Simulation summary

GaNi2LaP (space group P4/nmm) was studied in DFT (r2SCAN), where its stiffness coefficient c11 equals 210 GPa, its stiffness coefficient c12 equals 72.5 GPa, its stiffness coefficient c13 equals 103 GPa, its stiffness coefficient c33 equals 191 GPa, its stiffness coefficient c44 equals 81.0 GPa and its stiffness coefficient c66 equals 45.6 GPa. schafarzikite (FeSb2O4) was studied in r2SCAN+U, where its density ρ equals 5.40 g/cc. In experiments on it, the density is 5.53 g/cm³ (schafarzikite, single crystal).